DFT results

Task: estimate the DFT (r2SCAN) result for the (010) surface of In2Ga3P5 (Cm) (8.0 Å film).
Answer: electron affinity χ 3.96 eV

Q: What does DFT (PBEsol) give for a neutral arsenic vacancy in InAlPAs (Cc) (32-atom supercell, elemental reference states)?
A: The E_f is 3.08 eV.